1. lutetium lead carbide (Lu4Pb2C) [I4/mmm, No. 139]: r2SCAN density 10.97 g/cm³, energy above competing phases -57 meV/atom, cohesive energy 5.08 eV/atom, states at Fermi level 0.06 per eV per atom
2. Bi2O2Te [I4/mmm, No. 139], Mn_Bi defect: r²SCAN, against HSE06's band edges defect's acceptor level, above the valence-band top 0.15 eV, defect's deepest level, from the nearer band edge 0.15 eV
3. Zr2BN [R-3m, No. 166], spin-paired calculation: r2SCAN formation energy -1.3 eV/atom
4. bismuth ruthenium oxide (Bi6RuO12) [P-1, No. 2]: r2SCAN volume 15 Å³/atom
5. zirconium copper nitride (Zr4CuN2) [Cmcm, No. 63], Cu_i defect: r2SCAN binding energy of one added Cu atom -3.17 eV, volume that one added Cu atom takes up 14.3 Å³, change of the cell's net moment with one Cu atom added 0.00 μB
6. Zn3Se2S [Cc, No. 9], (010) slab: r2SCAN adsorption energy of whole H2 in r2SCAN -0.06 eV
7. ordered Hg0.75Zn0.25S [P-43m, No. 215]: r²SCAN+rVV10 density 6.92 g/cm³, energy above competing phases 42 meV/atom, cohesive energy 2.39 eV/atom
8. CuV(PO4)2 [P-1, No. 2], (001) slab: r²SCAN+U+rVV10 (remark: may be polar) surface energy 1.3 J/m2
9. Mg16Zn16SeS31 [Imm2, No. 44]: r²SCANh calculated band gap 3.8 eV
10. Ti2MnOs intermetallic [Fm-3m, No. 225], (331) slab: r2SCAN surface energy 2.4 J/m2
11. silver bismuth telluride (AgBiTe) [C2/m, No. 12], compare: mixture: RPBE volume in RPBE 52.32 Å³ per atom, formation energy in RPBE -0.079 eV per atom
12. Sb3S2 [C2/m, No. 12]: HSE06 calculated band gap 0.7 eV
13. palladium indium selenide (Pd5InSe2) [I4/mmm, No. 139], (001) slab: r2SCAN adsorption energy of H by r2SCAN 0.39 eV, adsorption energy of OOH by r2SCAN 4.948 eV, adsorption energy of H less that of OOH by r2SCAN -4.56 eV
14. scandium tungsten oxide (Sc6WO12) [R-3, No. 148]: r2SCAN formation energy -3.6 eV/atom; vs measured: formation enthalpy = -6577.2 kJ/mol
15. double perovskite La2MgGeO6: the study of doping limits (r²SCAN, against HSE06's band edges) n-type doping limit below the conduction-band bottom 2.07 eV, p-type doping limit above the valence-band top 1.25 eV, lower doping limit 1.25 eV
16. Y2In intermetallic [P6_3/mmc, No. 194], (11-20) slab: r2SCAN adsorption energy of whole CH4 in r2SCAN -0.18 eV